DFT results

| crystal | space group | theory | remark | result |
|---|---|---|---|---|
| HfSn3S6Se2 | R-3m | PBEsol | - | average volume per atom 23.9 Å3/atom |
| Al4PAs2Sb | R3m | PBE0 | - | calculated band gap 1.77 eV |
| Bi<sub>2</sub>Se<sub>2</sub>IBr | Pm | r²SCAN+D4 | doubtful: it includes the strain energy of another functional's geometry | mixing energy relative to BiSeI and BiSeBr in the P21/m structure 0.471 meV atom⁻¹ |
| NiCu2In4 | R-3m | PBEsol | - | lowest optical phonon frequency at Γ (imaginary shown as negative) 76.80 cm^-1 |